Simulation summary

- Ti5TaAl2C4 (space group P3m1): DFT (PBEsol) density of states within about 0.4 eV of the Fermi level 0.326 states/eV per atom
- WMo5 (space group P4/mmm, no. 123): DFT (PBEsol) density of states within about 0.4 eV of the Fermi level 0.600 states/eV per atom
- Hf4CNS2 (space group P-3m1), neutral B interstitial, 32-atom cell: DFT (PBE) density of states within about 0.4 eV of the Fermi level 0.254 states/eV per atom
- TaNbN (space group P31m), neutral O interstitial, 27-atom cell: rSCAN density of states within about 0.4 eV of the Fermi level 0.389 states/eV per atom
- Ge5C3 (space group Pmm2, no. 25): GFN1-xTB (tight binding) density of states within about 0.4 eV of the Fermi level 0.028 states/eV per atom
- TiZrCN (space group R3m), neutral N-on-C antisite, 28-atom cell: DFT (PBEsol) density of states within about 0.4 eV of the Fermi level 0.300 states/eV per atom
- ordered Sn0.3125Ge0.6875 (space group Pmm2, no. 25), As substitutional on Ge (As_Ge) (site 3 of 7), x_As = 9.09%: r2SCAN meta-GGA (remark: doubtful) density of states within about 0.4 eV of the Fermi level 0.186 states/eV per atom
- In (space group Fm-3m): rSCAN density of states within about 0.4 eV of the Fermi level 0.469 states/eV per atom
- LiMg2Ga (space group Fm-3m, no. 225): DFT (PBE) density of states within about 0.4 eV of the Fermi level 0.272 states/eV per atom
- Ni2Au2In3Sn3 (space group P3m1, no. 156), Ga substitutional on Sn (Ga_Sn) (site 3 of 3), x_Ga = 16.7%: DFT (PBE) density of states within about 0.4 eV of the Fermi level 0.356 states/eV per atom
- TaNb2C3 (space group R32, no. 155): DFT (PBE) density of states within about 0.4 eV of the Fermi level 0.737 states/eV per atom
- Ti6Mo6Al23Ga (space group Imm2, no. 44): r2SCAN meta-GGA density of states within about 0.4 eV of the Fermi level 0.570 states/eV per atom